Formula; System; Method; Remark; Surface energy (mean of both faces) [J/m²]; Energy relative to the bulk monoclinic (P21/c) phase [meV per cation]; Energy of the crystal that it was cut from relative to the bulk monoclinic (P21/c) phase [meV per cation]; Magnitude of the difference between its faces' vacuum levels [eV]
vacuum-separated Hf0.5Zr0.5O2 (010) slab containing 8 cation planes and constructed from the nonpolar orthorhombic structure (space group Pbcn); indexed with a = 4.9 Å, b = 5.7 Å, c = 5.2 Å, alternating Hf/Zr layers, no adsorbates; r2SCAN on r2SCAN+rVV10 geometries; not checked against measurements; 1.4; 393.8; 107.4; 0.48